First-principles data

MnZnSe₂ in R3m, no. 160, (112̄0) slab; r²SCAN; surface energy: 0.46 J/m²
Ga₂Ti in I4₁/amd, no. 141, (001) slab; r²SCAN; work function: 4.11 eV
LiCoAsO4 in Pnma; r2SCAN+U; energy of formation: -1.71 eV per atom
GaFeMn in P6₃/mmc, no. 194, double counting: fixed, bands: pbesol, kelvin: 600; PBEsol+DMFT at 600 K with a fixed double counting, paramagnetic; paramagnet's gap by DMFT: 0.0 eV; paramagnet's largest lasting local moment along one axis by DMFT: 3.29 μB; largest instantaneous local moment along one axis by DMFT: 3.50 μB
Lu₂PbS₄ in Pnma, no. 62; HSE; theoretical least direct gap: 3.14 eV
TiZrSi₂ in Pmn2₁, no. 31, double counting: fixed, bands: pbesol, kelvin: 600; PBEsol+DMFT at 600 K with a fixed double counting, paramagnetic; paramagnet's gap by DMFT: 0.0 eV; mass enhancement by DMFT: 1.09; electronic heat capacity coefficient γ by DMFT, per formula unit: 2.9 mJ/(mol K²); paramagnet's largest lasting local moment along one axis by DMFT: 0.05 μB; largest instantaneous local moment along one axis by DMFT: 1.64 μB
Ga₃Nb₅ in I4/mcm, no. 140; r²SCAN; shear modulus: 85 GPa; Young's modulus: 220 GPa
In₃CuSb₂Te₂ in P4̄m2, no. 115; r2SCAN+rVV10; energy of formation: -0.26 eV per atom
Ni₂Fe₅ in C2/m, no. 12; GGA-PBEsol (remark: the magnetic order is undecided); net moment: 0.00 μB per atom
beta-GaN; r²SCAN; net moment: 0.00 μB per atom
MnFePd6 in P4/mmm; r²SCAN; shear modulus: 66 GPa; Young's modulus: 177 GPa
CeNd2Os2 in Immm; GGA-PBEsol; bulk modulus: 103 GPa